Computed values

r2SCAN run on IrRu3 (space group #187) finished: formation energy per atom = -0.03 eV/atom
HISS run on Pd5SiY (space group #123), Au-on-Pd substitution (12-fold site), on 1 of 20 sublattice sites finished: DOS within ~0.4 eV of E_F = 0.147 states/eV per atom
LDA run on Ta2Ru (space group P4/mmm), (110) surface, 4.5 Å film finished: workfunction = 4.67 eV
r2SCAN run on C2MoU (space group #62), W-on-Mo substitution, W doping level: 25% finished: cell length a = 5.627 angstrom, b = 3.220 angstrom, lattice parameter c = 11.03 angstrom, ⟨d_NN⟩ (dopant site, 5-fold coordination) = 2.158 angstrom, volume change per atom = 0.025 %
HSE06 run on AsCaNSr2 (space group #74), S-on-As substitution, on 1 of 6 sublattice sites (remark: doubtful: it includes the strain energy of another functional's geometry) finished: substitutional energy = 0.03 eV
PET-OMAD-S+D3(BJ) (machine-learned potential) run on ordered Rb0.5K0.5Cl (space group #225) (remark: without LO-TO splitting) finished: highest-frequency Γ mode without LO–TO splitting = 147 cm⁻¹
HSE06 run on La2Ru2Ga2C, (100) film, about 13 Å thick (on the ordered crystal's own axes), with Si for the outermost Ga finished: DOS within ~0.2 eV of E_F = 0.522 states/eV per atom
HISS run on NaO (space group #194), (11-20) slab, t_film = 3.7 Å finished: electron affinity χ = 0.75 eV
rVV10 run on NbVI6 (space group P-31m), neutral V interstitial, 24-atom cell finished: DOS within ~0.4 eV of E_F = 0.685 states/eV per atom, spin polarization ratio near the Fermi energy = -6.87 %, total spin moment per cell = 6.919 μB, maximum local spin moment = 2.676 μB
PBEsol run on chalcopyrite CdSb2Si, (110) slab, t_film = 6.7 Å (remark: doubtful: the gap is so narrow that the bands may be crossed or inverted) finished: computed E_g (direct) = 0.057 eV
r2SCAN+SOC run on Ba2MgSr8 (space group #12), (110) slab, t_film = 6.1 Å finished: workfunction = 2.41 eV
PBEsol run on MoNbW6 (space group #123), neutral Mo monovacancy, 32-atom simulation cell, with respect to the elemental phases finished: E_form = 3.96 eV
r2SCAN+D3(BJ)-ATM run on PSe4Y (space group #2), 2D sheet, 1-layer finished: computed band gap = 1.83 eV
PBEsol run on B2FeInO6 (space group #148), Zn-on-In substitution, on 1 of 4 sublattice sites (remark: not the ground state) finished: total spin moment per cell = 19 μB, maximum local spin moment = 3.954 μB
EAM (force field) run on ordered Ta2W2.5Mo0.5 (space group #123) finished: softest optical mode frequency at q = 0 (negative if unstable) = 52.32 cm⁻¹
PBEsol run on Cu2GaY2 (space group #71) (remark: without LO-TO splitting) finished: highest-frequency Γ mode without LO–TO splitting = 208 cm⁻¹